| crystal | system | theory | remark | result |
|---|---|---|---|---|
| gaseous HNSi | name: iminosilylene | r²SCAN-D4//ωB97X-D3(BJ) | this method's mean absolute error is over its lab check's limit; more diffuse functions might bind the anion more; the ion is at best metastable | adiabatic electron affinity -0.03 eV |
| gaseous NC4H8 | name: the neutral radical of the pyrrolidino ligand | PBE0-D3(BJ)//ωB97X-D3(BJ) | this method's mean absolute error is over its lab check's limit | adiabatic electron affinity 0.42 eV |
| gaseous WEtCl5 | name: pentachloro(ethyl)tungsten | ωB97M-V//ωB97X-D3(BJ) | not checked against measurements; far from the other functionals | adiabatic electron affinity 3.97 eV; anion vertical detachment energy 4.22 eV |
| gaseous C3H3N2 (SMILES C1=CN=C[N]1) | - | ωB97M-V//ωB97X-D3(BJ) | not checked against measurements | adiabatic electron affinity 2.52 eV |
| gaseous AlH(OH)2 | name: hydridodihydroxoaluminium | ωB97M-V//ωB97X-D3(BJ) | not checked against measurements; the ion is at best metastable | adiabatic electron affinity -0.15 eV; anion vertical detachment energy 0.71 eV |
| gaseous CHFCl2 | name: dichlorofluoromethane | B2GP-PLYP-D3(BJ)//ωB97X-D3(BJ) | not checked against measurements | adiabatic electron affinity (the anion is in loosely held pieces) 0.77 eV |
| gaseous TeS | name: tellurium monosulfide | B2GP-PLYP-D3(BJ)//ωB97X-D3(BJ) | - | adiabatic electron affinity 1.93 eV |
| gaseous nPr | name: propyl radical | CCSD(T)//ωB97X-D3(BJ) | the ion is at best metastable | adiabatic electron affinity -0.02 eV |